Calculated properties

With transition-state theory on ωB97M-V//r2SCAN+rVV10 with a CCSD(T) cluster correction, we obtain for the reaction PH3(g) + Cl* → PH2* + HCl(g) (exchange with a surface group; the two bonds swap partners) at a surface Ge atom on Cl-covered Ge(110) (1.36 nm² cell) (remark: not checked against measurements; includes the strain of a crowded layer) a log10 of the rate of crossing the barrier in s⁻¹ (from the gas at 1 Torr, per free site, 300 °C) of -16.3, a log10 of the rate of crossing the barrier in s⁻¹ (from the gas at 1 Torr, per free site, 400 °C) of -13.6, a log10 of the rate of crossing the barrier in s⁻¹ (from the gas at 1 Torr, per free site, 500 °C) of -11.6, a log10 of the rate constant of crossing the barrier in s⁻¹ (from the adsorbed state, 300 °C) of -9.4 and a log10 of the rate constant of crossing the barrier in s⁻¹ (from the adsorbed state, 400 °C) of -6.6.